DFT results

VASP (PBEsol) predicts that GaN, doped with 10^15.5 cm⁻³ Mg, grown at 1150 °C with anion share 1 has an acceptor transition level relative to the VBM of 0.218 eV.